At the optB88-vdW//rev-vdW-DF2 level, the reaction Ru(cymene)(tmm)* → Ru(CH2C(CH)CH2)(cymene)* + H* on Ru(0001) precovered with 7.5 CO per nm² (1.59 nm² cell, cymene: p-cymene, tmm: trimethylenemethane) (remark: the same calculation in rev-vdW-DF2 missed its lab check on clean surfaces' barriers; a lower path may have been missed; any barrier to entering the layer is left out) shows an ETS relative to the gas-phase reactant of -1.44 eV.